Calculated properties

* Ti replacing Ni at the (110) twin boundary in NiSi with the MnP structure, substituting for Ni 2.9 Å from the boundary plane, one solute atom per 0.68 nm²: r2SCAN (remark: not checked against measurements) energy of the segregated solute minus that of the solute on a substitutional site in bulk NiSi -0.44 eV
* Si substituting for Ni at the coincidence interface of Pnma NiSi(010) with two sheets of graphene, one antisite atom per 1.13 nm², matched at 4:21 surface cells, rotated by 12.6°, graphene strained by 2.4% and 1%: r2SCAN+rVV10 (remark: not checked against measurements; an idealized interface, with no sites tried inside the graphene) lowest segregation energy, referenced to a substitutional site in bulk NiSi (negative values favour segregation) -2.47 eV